Computed values

diamond (carbon), H_i^× defect, relative to the pure elements, supercell of 54 atoms by MACE-MPA-0 (machine-learned potential) => ΔE_f 3.57 eV
MnPdNi3 [Cm] by PBEsol+DMFT => maximum dynamically screened moment of a d shell in the paramagnetic state 2.910 μ_B, highest instantaneous on-site magnetic moment of the d electrons 3.250 μ_B
Zn3SSe2 [Cm], Te_Se defect (site 1 of 4), 1 out of 12 by DFT-HSE06 => substitution energy E_sub 0.79 eV
MgNi4Ga3 [R-3m] by DFT-HSE06 => calculated band gap 0.00 eV
H4Pb2CuO4Cl2 [P4mm], Br substituting for Cl (1-fold site), 1 in 4 by MACE-MPA-0 (machine-learned potential) => substitution energy E_sub 0.41 eV
FePt3 [I4/mmm], Fe_Pt^× defect (site 1 of 2), periodic cell with 32 atoms by DFT-r2SCAN => average displacement of first-nearest-neighbor atoms away from the defect site -0.038 angstrom, maximum host-atom displacement Δr_max 0.061 angstrom
scheelite-type calcium molybdate [I4_1/a], Ru_Mo defect, 1 out of 4 by mBEEF => total spin magnetic moment of the cell 2 μ_B, maximum local spin moment 1.082 μ_B
In2GaAlAs4 [P3m1], Mg_In defect (site 1 of 2), 1 out of 8 by PBEsol+D3(BJ) (remark: doubtful: it includes the strain energy of another functional's geometry) => substitution energy E_sub -0.10 eV
lanthanum scandate(001) surface [P2_1/m], film thickness 6.4 Å by DFT-r2SCAN => E_surf 0.68 J m⁻²
hcp Ru [P63/mmc], Al substituting for Ru, 1 in 36 by DFT-HSE06 => average DOS within approximately ±0.4 eV of the Fermi level 0.633 states/eV per atom
InPd4Bi2Sb [Imm2] by PBEsol+DMFT => maximum dynamically screened moment of a d shell in the paramagnetic state 0.007 μ_B, highest instantaneous on-site magnetic moment of the d electrons 0.702 μ_B, m*/m_band 1.014
Ti3Cu2O [P4_132], Ni_Cu defect, 1 out of 8 by AM05 => average DOS within approximately ±0.4 eV of the Fermi level 0.959 states/eV per atom
NbAu6Zn [P4/mmm] by MS-B86bl => average DOS within approximately ±0.4 eV of the Fermi level 0.790 states/eV per atom
Cr6AlP [Pm-3], Bi substituting for P, 1 in 4 by DFT-r2SCAN => average DOS within approximately ±0.4 eV of the Fermi level 0.698 states/eV per atom
RuRhTe4(001) surface [P2_1/c], film thickness 12.8 Å by r2SCAN+rVV10 (remark: doubtful: it includes the strain energy of another functional's geometry) => E_surf 0.84 J m⁻²
Ba2Cd2SeS3O16 [P1] by DFT-HSE06 (remark: doubtful: it includes the strain energy of another functional's geometry) => ΔH_mix relative to BaCdS2O8 (R-3) and BaCdSe2O8 (R-3) 2.102 meV/atom
AuSn4Sb3 [Pmn2_1], Vac_Sn^× defect (site 2 of 3), relative to the pure elements, supercell of 32 atoms by DFT-HSE06 (remark: doubtful: it includes the strain energy of another functional's geometry) => ΔE_f 1.28 eV
lanthanum monoxide [I-43m] by DFT-r2SCAN => volume 26.1 Å³ per atom
Ti2Ag [I4/mmm], Hf_Ag defect, 1 out of 9 by DFT-PBEsol => average DOS within approximately ±0.4 eV of the Fermi level 0.924 states/eV per atom
TaSn2Se6 [C2/m], two-dimensional (2D) nanosheet, 1-layer slab by DFT (LDA) => average DOS within approximately ±0.2 eV of the Fermi level 0.200 states/eV per atom
Hf4In2BN [P-3m1] by rev-vdW-DF2 => average DOS within approximately ±0.4 eV of the Fermi level 0.376 states/eV per atom
ZrW2MoSe5S3 [Pm] by rev-vdW-DF2 => volume 20.5 Å³ per atom
Ca2Zn3In [Cm], Hg substituting for In, 1 in 4 by BEEF-vdW (remark: doubtful: it includes the strain energy of another functional's geometry) => substitution energy E_sub 0.19 eV
PtNi12Sb3 [P4/mmm] by BEEF-vdW => average DOS within approximately ±0.4 eV of the Fermi level 1.163 states/eV per atom
NiAs-type palladium monotelluride, Hf_Pd defect, 1 out of 16 by AM05 => average DOS within approximately ±0.4 eV of the Fermi level 0.553 states/eV per atom
Ti2Ge [I4/mcm] by PBEsol+DMFT => maximum dynamically screened moment of a d shell in the paramagnetic state 0.105 μ_B, highest instantaneous on-site magnetic moment of the d electrons 1.649 μ_B
ordered YTe0.5Se0.5(11-20) surface [P6_3/mmc], film thickness 6.1 Å by DFT-PBEsol => average DOS within approximately ±0.2 eV of the Fermi level 0.612 states/eV per atom
V8CrW3 [C2/m] by SevenNet-l3i5 (machine-learned potential) => bulk modulus K 247 GPa
ScZnCrO4 [Imma] by DFT-r2SCAN => a 5.929 angstrom, lattice parameter b 6.128 angstrom, unit-cell parameter c 8.501 angstrom
SrTa4O11 [P6322], Au substituting for Ta (site 1 of 2), 1 in 8 by DFT-r2SCAN => calculated widest band gap in the vicinity of the Fermi level 1.941 eV, calculated energy separation between the highest filled and lowest empty states 1.941 eV
Ba4SrB3N6 [Im-3m], Cs_Ba defect, 1 out of 8 by HSEsol => average DOS within approximately ±0.4 eV of the Fermi level 0.343 states/eV per atom
TiMo2(110) surface [I4/mmm], film thickness 11.0 Å by EAM (force field) => E_surf 1.87 J m⁻²